HSE06 on r2SCAN geometries predicts that an O atom (bonded to 1 In, 1 Ga and 2 Zn; 3.59 Å from the defect) at an O vacancy (charge +2; the missing O was bonded to 1 In and 3 Zn; nearest metals Zn at 2.0 Å, Zn at 2.1 Å, In at 2.3 Å, Zn at 2.6 Å and In at 3.2 Å) in a-InGaZnO4 (remark: such values missed their lab check; a learned potential made the glass) has a ¹⁷O quadrupole coupling C_Q (eQV_zz/h) of -2.97 MHz.